PBEsol+DMFT gives Pd substituting for Ni (site 2 of 3) in Mn2Pt3Ni5 (P4/mmm) (20% Pd) a largest screened d-shell local moment in the paramagnetic phase of 3.668 μB and a maximum short-time (τ = 0) d-shell moment of 3.800 μB.
DFT-LDA predicts that a (110)-oriented Mg₂Sc₃Cu surface (#123) (4.6 Å thin film) has a density of states within about 0.2 eV of the Fermi energy of 1.066 states/eV per atom.
PBEsol+D3(BJ) gives a (010)-oriented Cs₂Li₃Br₅ surface (#12) (4.3 Å thin film) a calculated band-gap energy of 4.62 eV.
DFT-LDA gives the (010) surface of PbSnSTe (P21/m) (4.3 Å film) a calculated band-gap energy of 1.14 eV.
r²SCAN predicts that MgGaNO (#29) has a mean atomic volume of 11.7 Å3/atom.
r2SCAN+D3(BJ) predicts that As substituting for S (As_S) (site 3 of 3) in Ti₂Pt₂S₃Se₅ (#6) (1/6 substitution) has a length of lattice vector a of 6.220 Å, a b-axis length of 3.592 Å, a lattice constant c of 11.04 Å, an average distance from the dopant site to its 3 nearest neighbors of 2.471 Å and a relative change in volume per atom of -1.426 %.
r2SCAN+SOC predicts that Ca substituting for Sr (Ca_Sr) (next to 6 Au and 12 Pd) in Sr₂Pd₅Au₅ (#47) (1/4 substitution) has a density of states within about 0.4 eV of the Fermi energy of 0.441 states/eV per atom.
GGA-PBEsol gives Pb substituting for Ti (site 1 of 3) in HfTi3Cr3N7 (R3m) (11.1% Pb) a density of states within about 0.4 eV of the Fermi energy of 0.463 states/eV per atom, a spin polarization ratio near the Fermi energy of 13.57 %, a net spin magnetisation per cell of 19.18 μB and a maximum local spin moment of 2.065 μB.
r2SCAN+rVV10 gives a (010)-oriented Ti₃MoCo₂Si₃ surface (#38) (21.5 Å thin film) a work function Φ of 4.18 eV.
GGA-PBEsol predicts that a (010)-oriented Ge₃Se₂Te surface (#11) (8.1 Å thin film) has a CBM depth below vacuum of 4.19 eV.
vdW-DF3-opt2 gives Rh substituting for Pt (Rh_Pt) (next to 3 Pt and 3 Te) in mitrofanovite Pt₃Te₄ (#166) (with 8.33% rhodium) a density of states within about 0.4 eV of the Fermi energy of 0.369 states/eV per atom.
HSE predicts that a (110)-oriented Mo₂RuCu surface (#99) (9.0 Å thin film) has a work function Φ of 4.80 eV.
DFT-LDA gives a neutral P monovacancy (V_P) (site 1 of 2) in Al₃N₂P (#8) (relative to the pure elements, supercell of 36 atoms) an energy of formation of 1.70 eV.
r²SCAN gives a (100)-oriented Y₂Zn₂Al surface (#127) (13.8 Å thin film) a work function Φ of 2.90 eV.
DFT-LDA predicts that Ge₅S₂Se₂Te (#8) (remark: doubtful: it includes the strain energy of another functional's geometry) has a formation enthalpy of -0.24 eV atom⁻¹.
HSE gives a (010)-oriented HgZn₄S₃Se₂ surface (#44) (7.9 Å thin film) a calculated band-gap energy of 2.47 eV.